1. tetragonal ordered Mg0.4Zn0.6Te (space group #119), (100) surface plane, 6.6-Å-thick slab: HSE12 ionization potential (IP) 5.94 eV
2. Cs2MnBr6 (space group Fm-3m), In substituting for Mn, 1 in 4: OFR2 (remark: doubtful: the moment doesn't fit the electron count, so bands are partly filled on this k-mesh) M_tot per cell 9.684 μB, highest spin moment of any atom 3.041 μB
3. PtTe (space group P42/mmc): optB88-vdW DOS within ~0.2 eV of E_F 0.144 states/eV per atom
4. PtCu2Al (space group C2/m): LDA calculated band gap 0.00 eV